DFT results

DFT-PBEsol gives Hf substituting for V in TiV4W in F-43m (1 in 16) a density of electronic states g(E) within roughly 0.4 eV on either side of the Fermi level of 1.228 states/eV per atom. r2SCAN+D4+SOC gives infinite-layer SrCuO2 a density of electronic states g(E) within roughly 0.4 eV on either side of the Fermi level of 0.179 states/eV per atom. hybrid DFT (HSE06) gives a (001) film of Au6Cu5In (about 13 Å thick ({110} on the underlying cubic axes)) a work function of 4.87 eV. r2SCAN+SOC gives the (0 0 1) surface plane of monoclinic AuSn2 in C2/c, #15 (6.4 Å thin film) (remark: doubtful) a density of electronic states g(E) within roughly 0.2 eV on either side of the Fermi level of 0.534 states/eV per atom. DFT (r2SCAN) predicts that tetragonal Ba6Bi3O2 in I4/mmm, #139 has a lattice constant a of 5.342 Å and a c-axis lattice parameter of 28.55 Å. r2SCAN+SOC predicts that orthorhombic LaZn2In in Pmma, #51 has an average volume per atom of 22.3 Å³ per atom. DFT (r2SCAN) predicts that the (11-20) surface plane of rhombohedral Zn5S2SeTe2 in R3m, #160 (8.1 Å thin film) has a surface energy per unit area of 0.26 J m-2. DFT (r2SCAN) gives the (1 0 0) surface plane of tetragonal PdZn3 in I4/mmm, #139 (3.7 Å thin film) a surface energy per unit area of 1.37 J m-2. PET-OMat-S (machine-learned potential) gives the (10-10) surface plane of hexagonal Ti3Sn (10.1 Å thin film) a surface energy per unit area of 1.36 J m-2. hybrid DFT (HSE06) gives Cl substituting for S (site 2 of 4) in SrB2S4 in Cc (1 in 24) a lattice constant a of 6.551 Å, a lattice parameter b of 15.14 Å, a c-axis lattice parameter of 6.150 Å, a ⟨d⟩ from the doped site to its 2 NNs of 2.396 Å and a change in cell volume per atom of 0.767 %. r2SCAN+D4 gives the (100) surface of LaCuO3 in P21/c (12.8 Å film) an electron affinity χ of 3.08 eV. rVV10 gives N substituting for S in HfSTe in P21/m (1 in 8) a density of electronic states g(E) within roughly 0.4 eV on either side of the Fermi level of 0.206 states/eV per atom. DFT-PBEsol predicts that the (11-20) surface plane of hexagonal Ca2NCl in P63/mmc, #194 (9.0 Å thin film) has a surface energy per unit area of 1.00 J m-2. DFT-PBEsol predicts that a gallium-for-germanium substitution (Ga_{Ge}) (site 2 of 3) in trigonal ZrNi6Ge6 in P-31m, #162 (sublattice concentration 1/18) has a density of electronic states g(E) within roughly 0.4 eV on either side of the Fermi level of 0.641 states/eV per atom. DFT-PBEsol gives a neutral cadmium vacancy (V_{Cd}) (site 1 of 2) in rhombohedral Cd2Zn5S7 in R3m, #160 (42-atom simulation cell) (remark: doubtful: the moment doesn't fit the electron count, so bands are partly filled on this k-mesh) a M_tot per cell of 0.682 μ_B and a largest atomic spin magnetic moment of 0.086 μ_B. DFT (r2SCAN) predicts that neutral ruthenium on the aluminum site (Ru_{Al}) in cubic RuRhAlSi in F-43m, #216 (supercell size: 32 atoms, reference: pure elements) has an E_f of 3.48 eV. PBE0 gives orthorhombic ordered Mg0.5Cd0.5Te in Pmm2, #25 a calculated largest energy gap near the Fermi level of 2.883 eV and a calculated energy gap between occupied and unoccupied states of 2.883 eV. DFT-PBEsol predicts that Zn3NiO4 in Cmmm (remark: not the ground state) has a total magnetic moment per atom of 0.25 μB/atom. DFT-PBEsol gives monoclinic Co6Cu in C2/m, #12 a polycrystalline longitudinal sound velocity of 6.259 km s⁻¹, a transverse wave speed cT in a polycrystalline solid of 3.331 km s⁻¹ and a Debye temperature from elastic constants of 505.4 K. HISS predicts that a platinum-for-iron substitution (Pt_{Fe}) in tetragonal Nb2FeB2 in P4/mbm, #127 (sublattice concentration 1/6) has a density of electronic states g(E) within roughly 0.4 eV on either side of the Fermi level of 0.258 states/eV per atom, an electron spin polarization in an energy window around EF of 5.88 %, a M_tot per cell of 11.03 μ_B and a largest atomic spin magnetic moment of 2.878 μ_B. r2SCAN+rVV10 gives the (110) surface of NiMoO4 in Cmcm (4.7 Å film) a total magnetic moment per atom of 0.33 μB/atom. DFT-PBEsol gives a palladium-for-gold substitution (Pd_{Au}) (next to 6 Al) in orthorhombic Sr2Au5Al5 in Pmmm, #47 (sublattice concentration 1/10) a ΔE_sub of -0.43 eV. optB88-vdW predicts that Lu substituting for Sc (site 2 of 3) in Sc3In2Al3N8 in P3m1 (8.33% Lu) has a calculated largest energy gap near the Fermi level of 1.510 eV and a calculated energy gap between occupied and unoccupied states of 1.510 eV. r2SCAN+D3(BJ) gives a freestanding sheet of tetragonal CaHI in P4/nmm, #129 (1L nanosheet) an electron affinity χ of 2.47 eV. DFT-PBEsol gives the (11-20) surface plane of hexagonal ScPtNiGa in P-6m2, #187 (6.2 Å thin film) a surface energy per unit area of 1.70 J m-2. rSCAN gives tetragonal Ta2NbSi2 in P4/mbm, #127 a density of electronic states g(E) within roughly 0.4 eV on either side of the Fermi level of 0.528 states/eV per atom. DFT (r2SCAN) predicts that monoclinic CsRbCd8P4Bi2 in C2/m, #12 (remark: doubtful: it includes the strain energy of another functional's geometry) has a heat of formation of -0.22 eV per atom. optPBE-vdW gives orthorhombic CaScNi2Al4 in Amm2, #38 a density of electronic states g(E) within roughly 0.2 eV on either side of the Fermi level of 0.529 states/eV per atom. MS0 gives a bismuth-for-hafnium substitution (Bi_{Hf}) in c-Hf3N4 (sublattice concentration 1/12) (remark: doubtful: it includes the strain energy of another functional's geometry) a ΔE_sub of 8.26 eV. HSE06+D3(BJ) predicts that a freestanding sheet of monoclinic ordered MoSe1.8Te0.2 in Cm, #8 (2-layer stack) (remark: doubtful) has an ionization energy of 5.72 eV. hybrid DFT (HSE06) predicts that a neutral silicon vacancy (V_{Si}) (site 2 of 2) in tetragonal ordered Ge0.6Si0.4 in I-4m2, #119 (30-atom simulation cell) has a calculated largest energy gap near the Fermi level of 0.345 eV and a calculated energy gap between occupied and unoccupied states of 0.000 eV. Measurements on Ge0.6Si0.4 (alloy, amorphous) find an optical gap of 1.53 eV (film, hydrogenated (about 10 at.% H), E04 gap (absorption 10^4 cm-1), photothermal deflection spectroscopy). N12 predicts that 1T-VSe2 in P-3m1 has a density of electronic states g(E) within roughly 0.4 eV on either side of the Fermi level of 0.753 states/eV per atom, an electron spin polarization in an energy window around EF of 12.27 % and a largest atomic spin magnetic moment of 0.578 μ_B.